Q: What does HSE06 give for a thin (100)-oriented layer of Zr2Ge (thickness ~8 Å, Sb replacing the outermost Ge atoms)?
A: The calculated electronic band gap is 0.0 eV.